Crystal, System, Method, Remark, log10 of the unblocked reaction probability per gas-surface encounter at 300 °C (no blocking by the layer)
the reaction SiH4* → SiH3* + H* on Mo(110) precovered with 1.7 (CH3)3CN per nm², 1.75 nm² cell, harmonic transition-state theory on RPBE//rev-vdW-DF2, no saddle was found on the path, 0.0